Simulation summary

r2SCAN+rVV10 with HSE06 band edges gives 1L-PdS2 in contact with PdBi2 (remark: this method failed a lab check: a barrier's change between two contacts, against spectra) an n-type Schottky barrier of 0.415 eV and a p-type Schottky barrier of 1.822 eV.
r2SCAN with HSE06 band edges predicts that the iridium/zinc selenide (110) interface (remark: this method failed a lab check: a barrier's change between two contacts on one III–V crystal; this method failed a lab check: a barrier's change between two nitrides or other such compounds on Si or Ge) has an n-type Schottky barrier of 0.74 eV and a p-type Schottky barrier of 1.56 eV.